First-principles data

| Compound | Symmetry | Case | Functional | Remark | Surface energy [J/m2] |
|---|---|---|---|---|---|
| SnGe5 | P-1 | (110) surface | r²SCAN+rVV10 | - | 1.18 |
| (3 1 0)-oriented La2Tm3Ru2 surface | No. 2 | - | DFT-r2SCAN | - | 0.96 |
| (0 0 1)-oriented VO2F surface | No. 85 | - | r²SCAN+rVV10 | - | 0.20 |
| (01-15)-oriented CaAl3 surface | No. 166 | - | DFT-r2SCAN | - | 0.92 |
| (1 1 0)-oriented spinel CdAl2S4 surface | - | - | r²SCAN+rVV10 | may be polar | 0.81 |
| (1 1 0)-oriented Fe2Al2N surface | No. 115 | - | DFT-r2SCAN | - | 1.63 |
| (1 0 3)-oriented Li7BiS2 surface | No. 139 | - | r²SCAN+rVV10 | - | 0.47 |
| (1 1 0)-oriented CaTe2O5 surface | No. 14 | - | DFT-r2SCAN | - | 0.41 |
| (1 1 0)-oriented OsSi2 surface | No. 12 | - | DFT-r2SCAN | - | 1.85 |
| Tl2O | P63/mmc | (11-28) surface | r²SCAN+rVV10 | - | 0.36 |
| (3 2 1)-oriented Pt3In3Ge4 surface | No. 229 | - | DFT-r2SCAN | - | 0.77 |
| Ti4AgGa7Al4 | Pmmm | (010) surface | DFT-r2SCAN | - | 1.65 |